Computed values

PBEsol predicts that AlGa2P2As in I-4m2 has a total (electronic + ionic) dielectric constant of 12.7. PBEsol predicts that LiBPbO4 in I-4, tetragonal has a total (electronic + ionic) dielectric constant of 11.2. PBEsol predicts that CsCl-type RbCl (in the CsCl lattice) has a total (electronic + ionic) dielectric constant of 17.1. When unstrained RbCl (Fm-3m) is measured, the static permittivity is 4.91 (single crystal, 298 K). PBE predicts that YGaN2 in P-4m2, tetragonal has a total (electronic + ionic) dielectric constant of 14.0. PBEsol predicts that B2 CsCl has a total (electronic + ionic) dielectric constant of 8.3. Experimentally, CsCl (Pm-3m) has a static permittivity of 7.2 (infrared reflectivity oscillator fit). PBEsol gives ScInN2 in I-42d, tetragonal a total (electronic + ionic) dielectric constant of 12.3. PBEsol gives YScN2 in P3m1, trigonal a total (electronic + ionic) dielectric constant of 17.1. PBEsol gives K4H3Cl in Pm-3m a total (electronic + ionic) dielectric constant of 9.8. PBEsol predicts that Ba2PI in R-3m, rhombohedral (remark: doubtful) has a total (electronic + ionic) dielectric constant of 13.8. PBEsol gives Cu2O in Pn-3m (at 5 GPa) (remark: doubtful) a total (electronic + ionic) dielectric constant of 11.5. Experimentally, Cu2O (cuprite, Pn-3m) at ambient pressure has a static permittivity of 7.6 (298 K). PBEsol gives PbTa2O6 in P-31m, trigonal a total (electronic + ionic) dielectric constant of 33.4. When PbTa2O6 (orthorhombic) is measured, the static permittivity is 300 (ceramic, 298 K, small-signal, approximate). LDA predicts that NaN3 in R-3m, rhombohedral has a total (electronic + ionic) dielectric constant of 4.5. When NaN3 (R-3m) is measured, the static permittivity is 6.4.